{"formula": "Sr2ZrRuO6", "sg": "C2/m", "xc": "r2SCAN", "remark": "doubtful: it includes the strain energy of another functional's geometry", "E_f [eV per atom]": -2.79}
{"formula": "orthorhombic Ta2NbGe4Si2", "sg": "#21", "xc": "PET-OMat-S (machine-learned potential)", "E_f [eV per atom]": -0.33}
{"formula": "orthorhombic ordered Cd0.8Zn0.2Te", "sg": "#44", "xc": "LDA", "remark": "doubtful: it includes the strain energy of another functional's geometry", "E_f [eV per atom]": -0.25}
{"formula": "rhombohedral V6Bi3Sb", "sg": "#160", "xc": "LDA", "E_f [eV per atom]": 0.09}